DFT results

crystal	system	theory	remark	magnitude of the change in the vacuum-level step ΔE_vac due to doping [eV]
a free-standing (101) film of 6 cation layers cut from tetragonal (P42/nmc) ZrO2	indexed on a 3.6 × 3.6 × 5.2 Å cell, with 2 H2O taken up on each face, doped with 1 Ge for Zr per 45 Å² cell, dopants in the middle layers	r2SCAN on r2SCAN+rVV10 geometries	not checked against measurements; sensitive to the arrangement of H	0.01